First-principles data

## Al2SiO5 on GaN(0001), O atom (bonded to 1 Si at 1.68 Å and 2 Al at 1.81 to 1.88 Å; 5.0 Å into the amorphous Al2SiO5 from the interface at the N face (000-1) of GaN) in a stack
HSE06 ΔSCF results
remark: atoms' shifts narrowly missed their lab check; one small model of the interface
core-level O 1s binding-energy shift (relative to the mean line inside the amorphous Al2SiO5): 0.62 eV

## Si2H6 on bare C54-phase TiSi2(001), molecular adsorption, coverage 0.64 nm⁻²
r2SCAN+rVV10 results
remark: partly dissociated, with a bond stretched by over 18%; the thin slab distorts; the surface is metastable, as it has a lower form; at best metastable, as a reacted form is lower in r2SCAN+rVV10; some Bader basins are ill defined
net Bader charge on the adsorbate: -1.05 e

## 4H-SiC (space group P63mc), In on Si's site, 4H polytype, charge 0, spin 1/2, on the hexagonal site of Si, about C1 symmetry, nucleus: In with 4 C at 2.10 to 2.18 Å, part of the defect, 2.18 Å from the atom with the most spin
HSE06 results
remark: the isotropic part lacks core polarization
principal ¹¹⁵In hyperfine value (smallest in size): -167 MHz
principal ¹¹⁵In hyperfine value (middle in size): -372 MHz
principal ¹¹⁵In hyperfine value (largest in size): -375 MHz

## the gas-phase ion-pair formation e⁻ + CuH(vtms) → CuH⁻ + SiMe3(vinyl)⁺ + e⁻, vtms: vinyltrimethylsilane
ωB97M-V//ωB97X-D3(BJ) results
remark: not checked against measurements
thermochemical threshold energy at 0 K: 9.94 eV

## extra Si atom at an interstitial site inside free-standing monolayer MoSi2N4
dielectric-dependent range-separated hybrid r2SCAN results
most stable charge with Fermi level in mid gap: 0.00 e
highest stable charge: 1 e
lowest stable charge: -1 e

## Nb–H bond scission of NbH* to Nb* + H* over the Si termination of NbSi2(10-12)
harmonic transition-state theory on optB88-vdW//rev-vdW-DF2 results
remark: the same calculation in rev-vdW-DF2 missed its lab check on barriers; the surface itself rearranges
log10 of the forward rate constant in s⁻¹ (200 °C): 7.9
log10 of the forward rate constant in s⁻¹ (300 °C): 8.8
log10 of the forward rate constant in s⁻¹ (400 °C): 9.5
log10 of the backward rate constant in s⁻¹ (300 °C, per site at unit coverages): 8.7

## clean molybdenum (110) surface, MoO2Cl2 adsorbed on a full inhibitor layer of diethyl sulfide (bound by Et2S → C2H5S* + C2H5*; 2.6 per nm²), 1.54 nm² of surface per supercell
transition-state theory on rev-vdW-DF2//r2SCAN+rVV10 results
remark: not checked against measurements; the inhibitors move aside, over an unknown barrier; with estimated vibrations
Arrhenius activation energy of molecular desorption (400 °C): 3.36 eV
log10 of the rate constant of molecular desorption in s⁻¹ (250 °C): -14.2
log10 of the rate constant of molecular desorption in s⁻¹ (400 °C): -7.0
log10 of the rate constant of molecular desorption in s⁻¹ (550 °C): -2.4

## a-SiO2 with an OH site density of 4.1 sites/nm², reaction O-H* + Ru(C6H6)(chd) → O-Ru(C6H6)(chd·H)* (Ru(C6H6)(chd) = (benzene)(1,3-cyclohexadiene)ruthenium) at a full inhibitor layer of acetic acid (bound by AcOH + OH* → C2H3O2* + H2O; 3.4 per nm²), 1.45 nm² of surface per supercell
r2SCAN+rVV10 results
remark: not checked against measurements; a spectator ligand has slipped on or left its metal; one patch of a glass that a learned potential made; the slab has a lower form
transition-state energy (relative to the separated reactants): 1.92 eV
activation barrier (from the adsorbed state): 2.66 eV
shift of the transition-state energy by the inhibitor (inhibited less uninhibited surface, each at its best site): 2.25 eV
reaction energy (from the separated reactants to the adsorbed products): 0.58 eV

## clean ruthenium (0001) surface, reaction [C4H9S]* + CoCp(CO)2 → C5H5* + [C4H9S]Co(CO)2 (CoCp(CO)2 = dicarbonyl(cyclopentadienyl)cobalt) at a full inhibitor layer of butanethiol (bound by BuSH → C4H9S* + ½ H2; 5.7 per nm²), cell footprint 1.57 nm², gas pressure set to 10 Pa
transition-state theory on optB88-vdW//r2SCAN+rVV10 results
remark: not checked against measurements; a higher saddle may lie on the way; an inhibitor lifts off the surface, over an unknown barrier; from a constrained structure, not a true saddle; includes a rearrangement of the surface; other bonds change too; the products lie above the transition state; the top may be a constrained point on the way into the layer; with estimated vibrations
Arrhenius activation energy of the reaction from the adsorbed state (250 °C): 2.23 eV
log10 of the rate constant of the reaction from the adsorbed state in s⁻¹ (250 °C): -9.9
log10 of the reaction probability per collision (250 °C): -25.7

## antiferrodistortive SrTiO3, Al_Ti, charge +1, spin 1, about C1 symmetry, nucleus: Al with 6 O at 1.87 to 1.94 Å, part of the defect, 1.94 Å from the atom with the most spin
r2SCAN on HSE06 geometries results
remark: some of the distortion may be the host's own
quadrupole coupling eQVzz/h of ²⁷Al: -1.98 MHz
net spin on the atom (in its Voronoi cell): -0.017 electrons

## Cu(110) surface
r2SCAN+rVV10 results
d-band centre of top-layer Cu relative to the Fermi level: -2.43 eV

## the reaction Co(C2H4)Cl* → CoCl* + C2H4* on Al/Co-terminated CoAl(110)
RPBE//rev-vdW-DF2 results
remark: the top lies below the separated reactants or products
activation barrier from the adsorbed reactant: -0.11 eV

## clean GaP(110), reaction Be (adatom) + Ga (top layer) → Be (top layer) + Ga (adatom) (an adatom's exchange into the top layer), 1.25 nm² cell
r2SCAN+rVV10 results
zero-point correction to the activation barrier (from an intermediate): -0.02 eV
zero-point correction to the reaction energy: 0.01 eV

## product-side complex on the gas-phase ligand-exchange pathway from WCl5 + Zn(C2H5)2 to W(C2H5)Cl4 + Zn(C2H5)Cl, spin multiplicity 2
ωB97X-D3(BJ) (ωB97X-V for some structures) results
entropy at 298 K and 1 bar relative to the separated reactants: -175.0 J/(mol K)

## amorphous gallium zinc oxide with an atomic Ga:Zn ratio of 1:2, Zn atom (bonded to 4 O; 3.75 Å from the defect) at an O vacancy (charge 0; the missing O was bonded to 1 Ga and 2 Zn; nearest metals Zn at 1.4 Å, Ga at 1.5 Å, Zn at 2.2 Å, Ga at 3.2 Å and Ga at 3.5 Å)
r2SCAN results
remark: such values missed their lab check; a learned potential made the glass; the sign means little, as η is near 1
quadrupole coupling C_Q of ⁶⁷Zn: -19.3 MHz
field-gradient asymmetry η: 0.90

## Mg/F co-substituted TiO2 (α-PbO2 type, 8 f.u., 1 Mg replacing Ti and 2 F replacing O), fully optimized lattice, most stable atomic arrangement found
PBEsol results
remark: the same calculation in r2SCAN+rVV10 missed its lab check; these methods wrongly put other TiO2 phases below rutile; the α-PbO2-type cell's phonons weren't tested
energy relative to the rutile phase: 2.5 meV per formula unit

## gas-phase ion-pair formation e⁻ + TiF4(thf) → TiF3(thf)⁺ + F⁻ + e⁻, thf: tetrahydrofuran
r2SCAN-D4//ωB97X-D3(BJ) results
remark: not checked against measurements
thermochemical threshold energy at 0 K: 8.78 eV

## dissociative electron capture by IrCl to give Ir + Cl⁻ in the gas phase
CCSD(T)//ωB97X-D3(BJ) results
remark: not checked against measurements
thermochemical threshold energy at 0 K: -0.07 eV

## beta-Ga2O3 (space group C2/m), interstitial O next to interstitial O, charge -1, spin 1/2, about Ci symmetry, nucleus: O with 1 O at 1.30 Å and 1 Ga at 1.97 Å, part of the defect and with the most spin, mean of 2 alike
HSE06 results
remark: this charge is never the stable one; the sign means little, as η is near 1
quadrupole coupling eQVzz/h of ¹⁷O: -14.3 MHz
field-gradient asymmetry η: 0.94

## amorphous indium gallium oxide with an atomic In:Ga ratio of 2:1, O atom (bonded to 4 In at 2.12 to 2.45 Å), pristine, quenched model 1
HSE06 on r2SCAN geometries results
remark: such values missed their lab check; a learned potential made the glass
quadrupole coupling C_Q of ¹⁷O: 3.38 MHz

## Si(110):H (1 H per top Si), etch step (*Si)(*SiH)2SiH + NH3(g) → (*Si)(*SiH)SiH(NH2) + *SiH2 (NH3 breaking the Si-Si chain bond), simulation box with 1.25 nm² in-plane area
HSE06-D3(BJ)//r2SCAN+rVV10 with a CCSD(T) cluster correction results
remark: not checked against measurements
adsorption energy before reaction (negative if bound): -0.15 eV
reaction energy (from the separated reactants to the product): 0.60 eV

## the gas-phase dissociative ionization e⁻ + InH3(AsH3) → InH2(AsH3)⁺ + H + 2 e⁻
ωB97M-V//ωB97X-D3(BJ) results
remark: not checked against measurements
thermochemical threshold energy at 0 K: 8.98 eV

## Ir(401) slab (space group Fm-3m), off-cut from (100), not reconstructed
RPBE on rescaled PBEsol geometries results
remark: not checked against measurements
work function: 5.08 eV
experiment: Ir (fcc (A1), Fm-3m): work function 5.4 eV

## AlH3(N(CH3)3) adsorbate on Rh(111)
optB88-vdW//rev-vdW-DF2 results
remark: the same calculation in rev-vdW-DF2 missed its lab check on binding energies
harmonic free energy of adsorption at 10 Pa (200 °C): -2.54 eV
harmonic free energy of adsorption at 10 Pa (300 °C): -2.28 eV
harmonic free energy of adsorption at 10 Pa (400 °C): -2.02 eV

## HfO2 (amorphous, 6.7 surface OH per nm²), O atom (bonded to C and Si; O-C 1.42 Å, O-Si 1.64 Å) of intact adsorbed Si(OEt)4, surface concentration Γ = 0.84 nm⁻²
r2SCAN on r2SCAN+rVV10 geometries results
remark: one small patch, and a learned potential made the glass; a bond of the surface opens
Bader charge of O (ground state): -1.40 e
Bader charge of O (with the core hole, counting its charge): -0.79 e
adsorbate's gain of Bader electrons with the core hole (which overstates the charge transfer): 0.11

## gaseous InFCl2, name: dichlorofluoroindium
ωB97M-V//ωB97X-D3(BJ) results
Cl 3p share of the orbital emptied by vertical ionization: 99 %
root-mean-square radius of the orbital emptied by vertical ionization: 2.3 Å

## the gas-phase dissociation FeI2(CO)4⁻ → FeI2(CO)3⁻ + CO
ωB97M-V//ωB97X-D3(BJ) results
remark: not checked against measurements
dissociation energy at 0 K: 0.27 eV

## CH3N(CH3)CH2C(CH3)O adsorbed on Al-terminated θ-CuAl2(001)
rev-vdW-DF2 results
zero-point energy change on adsorption: 0.08 eV
net Bader charge on the adsorbate: -1.75 e
work function change on adsorption (one adsorbate per 1.46 nm²): -0.81 eV
highest harmonic wavenumber of the adsorbate: 3067 cm-1

## dissociative attachment process e + Al(CF3)Cl → Cl⁻ + Al(CF3) in the gas phase
r2SCAN-D4//ωB97X-D3(BJ) results
remark: not checked against measurements
thermochemical threshold energy at 0 K: 0.20 eV

## Sr in place of Hf at the 180° domain wall on (100) in polar orthorhombic (Pca21) Hf0.5Zr0.5O2, with the tetragonal pattern reversed and the polar layers in register, cations ordered in planes that alternate along c, charge -2, defect at (0, 0, 0) of the non-polar parent's cell, one defect per 51 Å² of wall, wall moving with oxygen crossing the cation plane
r2SCAN on r2SCAN+rVV10 geometries results
remark: not checked against measurements; uncorrected for its images' field, which can attract the wall
barrier for the wall to step through the defect (easier direction): 0.069 eV
barrier for the wall to step through the defect (harder direction): 0.327 eV
highest overall climb for the wall to pass the defect (easier direction): 0.442 eV
highest overall climb for the wall to pass the defect (harder direction): 0.479 eV

## ZnInGaO4 (space group R3m), Y on In's site, ordered model, neutral, 1e20 defects/cm³, 300 K, relaxation-time approximation
HSE06 (partly with r2SCAN force constants) + T-matrix and Boltzmann transport results
remark: the same calculation in r2SCAN missed its lab check; the real, disordered material conducts heat much less well
phonon frequency (below which 50% of the heat is carried): 1.8 THz
phonon mean free path (below which 50% of the heat is carried): 170 nm

## Zintl phase NaTl, at the r2SCAN equilibrium geometry
HSE06 + Boltzmann transport with a constant mean free path results
remark: not checked against measurements; the lattice has imaginary phonons at 295 K in one or more functionals
transverse orbital magnetoresistance Δρ/ρ (averaged over three axes, with field times mean free path at 100 T nm): 3.2 %
transverse orbital magnetoresistance Δρ/ρ (averaged over three axes, with field times mean free path at 1000 T nm): 90 %
longitudinal orbital magnetoresistance Δρ/ρ (averaged over three axes, with field times mean free path at 100 T nm): 2.2 %
longitudinal orbital magnetoresistance Δρ/ρ (averaged over three axes, with field times mean free path at 1000 T nm): 41 %